First-principles data

When Ga3ScO6 in R32, No. 155 is calculated with DFT (PBEsol), the energy relative to the R3 ordering with 50% unlike pairs is 0.533 meV per atom.